{"formula": "4H-SiC", "sg": "P6₃mc", "case": "defect pair of silicon on the carbon site and a magnesium substitutional on silicon (Si_C–Mg_Si), 4H polytype, charge 0, C3v symmetry, local vibrational mode: the highest of 2, mostly of atoms other than the defect's Mg, 2-fold degenerate, in a phonon gap", "xc": "PBEsol at r2SCAN's lattice", "remark": "its lab check passed, but had no case like this", "harmonic frequency [cm⁻¹]": 682}